First-principles data

Q: What does DFT (PBEsol) give for NiRu2 (P-3m1)?
A: The electronic DOS in a window of about ±0.2 eV centered on the Fermi energy is 1.391 states/eV per atom, the mean Fermi speed is 3.652 10⁵ m/s, the modulus of rigidity (Hill average) is 145.7 GPa, the Hill-averaged Young's modulus is 374.4 GPa, the C11 is 528.4 GPa and the C12 is 220.8 GPa.

Q: What does DFT (PBEsol) give for trigonal Sc3N2 (P-3m1, no. 164) (+1.5% equibiaxial strain in (0001), other strain components zero)?
A: The min. optical phonon freq. at Γ (imag. as negative) is 149.0 1/cm.

Task: estimate the vdW-DF3-opt2 result for monoclinic Ba4Hg2BiAsSb2 (Pm, no. 6) (remark: doubtful: it includes the strain energy of another functional's geometry).
Answer: enthalpy of formation -0.82 eV atom⁻¹

Task: estimate the r2SCAN meta-GGA result for tetragonal AgAuCuPSe4 (I-4, no. 82).
Answer: volume per atom 23.1 Å3/atom